Simulation summary

nitrogen-on-oxygen substitutional defect in amorphous indium-gallium-zinc oxide (In:Ga:Zn molar ratio of 10:1:1), O site, originally CN = 3 with r(O–In) = 2.09, 2.15, 2.18 Å | DD-PBE0 (remark: a learned potential made the glass; not checked against measurements, and a related check on crystals missed; a single hole may be bound too weakly; one site in one model) | (+/0) level's depth below the conduction band minimum: 0.90 eV | (0/−) level's depth below the conduction band minimum: 0.53 eV | (+/0) level relative to the valence band maximum: 1.87 eV | (0/−) level relative to the valence band maximum: 2.24 eV
self-trapped holes (a peroxide at charge +2) in amorphous In-Ga-Zn oxide (In:Ga:Zn = 1:1:2), on atoms within a few Å of an O site at the top of the valence band, originally bonded to Ga at 1.84 Å, Zn at 1.91 Å, Zn at 1.97 Å | HSE06 (relaxed in HSE06) (remark: a learned potential made the glass; not checked against measurements, and a related check on crystals missed; one site in one model) | (2+/0) level's depth below the conduction band minimum: 1.78 eV | (2+/+) level's depth below the conduction band minimum: 1.60 eV | (+/0) level's depth below the conduction band minimum: 1.97 eV | (2+/0) level relative to the valence band maximum: 0.67 eV | (2+/+) level relative to the valence band maximum: 0.86 eV | (+/0) level relative to the valence band maximum: 0.49 eV